Calculated properties

formula & space group & case & method & Seebeck coefficient at 600 K and a carrier concentration of 1e+18 cm⁻³ [uV/K] & Seebeck coefficient at 600 K and a carrier concentration of 1e+19 cm⁻³ [uV/K] & Seebeck coefficient at 600 K and a carrier concentration of 1e+20 cm⁻³ [uV/K] & Seebeck coefficient at 600 K and a carrier concentration of 1e+21 cm⁻³ [uV/K] \\
\hline
monoclinic ordered GeSe$_{0.2}$S$_{0.8}$ & #12 & electrons & HSE06 with spin–orbit coupling & 33 & -233 & -155 & -60 \\